When MgMn2Rh3 in P4/mmm, no. 123 is calculated with DFT-PBEsol, the density of states within about 0.4 eV of the Fermi level is 0.786 states/eV per atom, the spin polarisation near the Fermi level is 67.25 % and the largest spin moment on one atom is 3.242 μB.
We ran DFT-HSE06 on Ga_Pd in Pd2B in Pnnm, no. 58 (1/16 substitution) and found that its substitution energy is 1.53 eV.
We ran N12 on a nanosheet of ordered In0.875Ga0.125Se in Cm, no. 8 (2 monolayers) (remark: doubtful) and found that its ionization potential is 5.31 eV.
We ran DFT-HSE06 on Nb_Pt in Cu3Au-type MnPt3 (1/24 substitution) and found that its density of states within about 0.4 eV of the Fermi level is 0.432 states/eV per atom, its spin polarisation near the Fermi level is 3.30 % and its largest spin moment on one atom is 4.378 μB.
We ran DFT-r2SCAN on RbKMg6Cd2P6 in Fmm2, no. 42 and found that its volume is 24.2 Å³ per atom.
We ran DFT-PBEsol on ordered Ge2.5Si1.5C in Imm2, no. 44 and found that its density of states within about 0.2 eV of the Fermi level is 0.114 states/eV per atom.
We ran PET-OMAD-S (machine-learned potential) on AgNbS3 in Cmcm, no. 63 and found that its elastic Debye temperature is 288.2 K.
We ran mBEEF on V4Cr5 in I4/mmm, no. 139 and found that its computed band gap is 0.00 eV.
When Ga_C (site 3 of 4) in AgC4NH3I in P-1, no. 2 (1/16 substitution) is calculated with rVV10, the substitution energy is 2.45 eV.
We ran DFT-HSE06 on Sc2In2GaN5 in Immm, no. 71 and found that its volume is 11.4 Å³ per atom.
When SrBiVO5 in P-1 is calculated with PET-OMat-S+D3(BJ) (machine-learned potential), the volume is 15.8 Å³ per atom.
We ran OFR2 on the (110) surface of AgAu3Sn in C2/c (9.1 Å film) (remark: doubtful: it includes the strain energy of another functional's geometry) and found that its surface energy is 0.70 J/m².
When Se_Te (site 2 of 6) in BiSb2GaTe6 in P1, no. 1 (1/18 substitution) is calculated with BEEF-vdW (remark: doubtful: it includes the strain energy of another functional's geometry), the substitution energy is -0.78 eV.
When Zn_Sn[0] in PtCuZn3Sn2 in P6_3/mmc, no. 194 (42-atom simulation cell) is calculated with DFT (LDA), the density of states within about 0.4 eV of the Fermi level is 0.259 states/eV per atom.
When V_Co[0] (next to 5 Ag, 2 Co and 5 Cu) in Co3Ag2Cu3 in Cm, no. 8 (supercell size: 24 atoms, reference: pure elements) is calculated with MACE-MPA-0 (machine-learned potential), the defect formation energy is -0.04 eV.
When IrIn2O6 (001) in Pnnm, no. 58 (8.7 Å thick) is calculated with TASK, the density of states within about 0.2 eV of the Fermi level is 0.498 states/eV per atom.